Task: estimate the r2SCAN+rVV10 result for the Cs$_{2}$In$_{4}$O$_{7}$(0001) surface [P$\bar{3}$1m].
Answer: IP 3.25 eV

Task: estimate the r2SCAN result for the Sr$_{4}$SnN$_{4}$(001) surface [P2$_{1}$/c].
Answer: IP 2.18 eV

Q: What does r2SCAN+U give for the Gd$_{3}$CuO$_{6}$(1$\bar{1}$0) surface [P$\bar{1}$]?
A: The IP is 5.90 eV.

Q: What does r2SCAN give for the Mg$_{6}$Ge$_{2}$Si(110) surface [Immm]?
A: The IP is 3.37 eV.